Computed values

Ag4Hg3Sn2Se9 (P1) / r2SCAN, of the electrons alone, at long wavelengths / refractive index n: 3.087 / birefringence δ: 0.205
CdInPS (R3m), Co on In's site / the study of a defect (r2SCAN+rVV10, against HSE06's band edges) / mid-gap defect formation energy in the most favourable chemical-potential limit: 1.91 eV
tetragonal Ag₂MgGeSe₄ (I4̄), point defect Hᵢ / r2SCAN+rVV10, against HSE06's band edges / min(ET − EV, EC − ET) for the deepest defect level: 0.29 eV / donor level below the CBM: 0.29 eV / acceptor energy level EA measured from the top of the valence band: 1.29 eV / defect formation energy of interstitial hydrogen in the +1 charge state for EF at the top of the valence band: 0.64 eV
orthorhombic NbPdSi (210) surface (Pnma) / DFT (r2SCAN) / surface energy per unit area: 2.0 J m-2
trigonal Zr₂O (112̄3) surface (P312) / r2SCAN+rVV10 / surface energy per unit area: 2.1 J m-2
monoclinic Ga₂Si₂O₇ (C2/c) / a search for surface states (r2SCAN) (remark: may differ on a face or cut of like energy) / calculated combined extension of occupied and unoccupied surface states into the gap: 0.64 eV / calculated intrusion of filled surface bands into the bulk gap: 0.09 eV / calculated extension of empty surface states into the gap from the conduction band edge: 0.55 eV
orthorhombic ZrSnTe₄ (Cmc2₁) / G₀W₀@r2SCAN / calculated G0W0 band gap: 0.67 eV
hexagonal GdMgIn (112̄1) surface (P6̄2m) / DFT (r2SCAN) / surface energy per unit area: 1.0 J m-2
tetragonal Gd₂Cu (I4/mmm) / DFT (r2SCAN) / G: 30 GPa / modulus of elasticity: 76 GPa
tetragonal SrMg₄Pd₂ (P4₂/mnm) / DFT (r2SCAN) / G: 23 GPa / modulus of elasticity: 60 GPa
cubic Nb₆RhAu (Pm3̄) / DFT (PBEsol) / G: 87 GPa / modulus of elasticity: 229 GPa
tau-boride Ta₂Co₂₁B₆ / DFT (r2SCAN) / calculated density: 9.69 g/cm³ / energy relative to competing phases: 10 meV per atom / energy of cohesion: 5.46 eV atom⁻¹ / density of states at the Fermi energy: 0.72 per eV per atom
orthorhombic Sr₄Ga₆O₁₃ (Iba2) / derived from a search for surface states (r2SCAN) / surface band gap as a percentage of the bulk gap at the semi-local level: 94 %
MgSb2Te4 (R-3m), (0001) surface / band alignment in G0W0 (on r2SCAN's bands) / ionisation energy of the most stable surface (G₀W₀): 5.18 eV / depth of the G0W0 quasiparticle conduction band edge below the vacuum level: 4.32 eV
tetragonal TaMo₂O₆ (P4₂/mnm) / DFT (r2SCAN) / particle elongation (Gibbs–Wulff construction): 1.2 / flatness of the crystal's equilibrium form: 1 / Wulff area ratio A_{hkl}/A_total for the dominant form: 39 % / surface energy weighted by Wulff facet area fractions: 1.392 J m-2 / E_form (5 nm NP): -2.247 eV atom⁻¹ / sphericity of the Wulff shape: 0.93
tetragonal AgCuAl₂Te₄ (I4̄) / DFT (r2SCAN) / volume: 29 Å3/atom
tetragonal Mg₃HgTe₄ (I4̄2m) / DD-r2SCANH with spin-orbit coupling / DD-r2SCANH minimum direct gap minus fundamental gap: 0.00 eV
rhombohedral ZrTaC₂ (101̄4) surface (R3̄m) / DFT (LDA) / surface energy per unit area: 1.9 J m-2
trigonal Pt₂Au (P3̄m1) / DFT (r2SCAN) / calculated density: 20.36 g/cm³ / energy relative to competing phases: 38 meV per atom / energy of cohesion: 4.89 eV atom⁻¹ / density of states at the Fermi energy: 1.17 per eV per atom
tetragonal ZnBeO₂ (I4̄2d) / DD-RSH-CAM with spin-orbit coupling / calculated band gap Eg: 6.4 eV
scheelite-type NaCeMo₂O₈ (100) surface (I4̄) / DFT (r2SCAN) / surface energy per unit area: 0.9 J m-2
rhombohedral AgTaO₃ (R3̄c), point defect Nᵢ / DFT (r2SCAN) / interstitial nitrogen binding energy: -3.93 eV / change in cell volume induced by one extra nitrogen atom: 5.9 Å3 / change in total magnetization of the cell upon insertion of one N atom: 1 Bohr magnetons
triclinic FeGeSi₃₀ (P1) / DFT (r2SCAN) / incompressibility: 96 GPa
triclinic Cd₁₅Be₈RuO₂₄ (P1) / DFT (r2SCAN) / calculated density: 6.45 g/cm³ / energy relative to competing phases: 134 meV per atom / energy of cohesion: 4.20 eV atom⁻¹
IrSn2 (Fm-3m) / DFT (r2SCAN) / formation energy: -0.3 eV atom⁻¹
Ga3Mo(NO2)4(NO3)16 (P1) / r2SCAN+rVV10 / G: 7 GPa / modulus of elasticity: 19 GPa
cubic Ba₄Bi₃MgO₁₂ (Im3̄m) / hybrid DFT (HSE06) / magnetic moment per atom: 0.0 μB per atom
HgZnAsBr (Pmma) / hybrid DFT (HSE06) / calculated Eg^dir: 2.43 eV / calculated band gap with SOC: 2.30 eV
I-Cu₂WS₄ / r2SCAN+rVV10 / incompressibility: 32 GPa
hexagonal Mn₂Al₅ (P6₃/mmc) / DFT (r2SCAN) / volume: 15 Å3/atom
monoclinic N₁₆PoS₁₅F₄₈ (Cm) / HSE06+D3 / calculated band gap with SOC: 2.56 eV / calculated density: 2.36 g/cm³ / energy relative to competing phases: 537 meV per atom
2H-GaAs (101̄0) surface / the study of adsorption in HSE06+D4 (starting from r2SCAN's structures) / HSE06-D4 Ead of H: 0.58 eV